Simulation summary

Compound & Case & Theory & Remark & n-type SBH (polarization away from the interface) [eV] & Electron injection barrier at the electrode to which the polarization points [eV] & Depth of the valence-band maximum below the electrode Fermi level (P away from the interface) [eV] & Hole Schottky barrier height with polarization pointing toward the interface [eV] \\
\hline
short-circuited NiAl/PbTiO$_3$/NiAl (001) heterostructure with Ni-terminated NiAl and with PbTiO$_3$ in the tetragonal P4mm phase & 16-cation-plane film, TiO$_2$-terminated at the bottom and PbO-terminated at the top, NiAl (CsCl type) strained to the film in-plane lattice, sharp interfaces, single domain, polarization up, toward the top electrode & LDA on r2SCAN+rVV10 geometries & the same calculation in HSE06 missed its lab check; a band edge may be pinned at the Fermi level & 0.80 & 0.25 & 0.82 & 1.37 \\
shorted capacitor of wurtzite Al0.67Sc0.33N (0001) on Mo(110) and under Ti-ended TiN(111) & 8 cation planes thick, ordered alloy with zigzag chains of the rarer cation, bcc Mo and rock-salt TiN strained to fit the film, abrupt single-domain model, polarized toward the top interface & HSE06 band edges on the r2SCAN+rVV10 line-up & this method missed its lab check; the top electrode is strained by up to 5.6% & 1.45 & 2.13 & 2.86 & 2.18 \\
wurtzite-structured ZnO(0001) thin film with rhenium (0001) top and bottom electrodes shorted together & N = 8 cation planes, hexagonal close-packed Re strained to the film, monodomain & HSE06 band edges on the r2SCAN+rVV10 line-up & this method missed its lab check; an interface reacted; a band edge is near the Fermi level in r2SCAN+rVV10, so carriers may spill into the film & -0.41 & 0.40 & 2.96 & 2.14 \\
shorted FeCAP made of (001)-oriented Pca21 Hf$_{0.5}$Zr$_{0.5}$O$_2$ and (0001)-oriented, molybdenum-terminated MoN electrodes & 8-cation-plane slab with ordered cations, MoN in the NiAs structure epitaxially strained to the slab, atomically abrupt contacts, no domain walls, zero of polarization at cubic fluorite & HSE06 band edges on the r2SCAN+rVV10 line-up & this method missed its lab check; the electrode is strained by up to 8.1% & 1.70 & 2.66 & 4.07 & 3.12 \\